Calculated properties

According to SCAN, a two-dimensional crystal of ordered Sb2S1.5Se1.5 (in-plane ε_xx = ε_yy = +4%) has a directional harmonic mean hole mass ⟨1/m_h*⟩⁻¹ of 0.467 m0.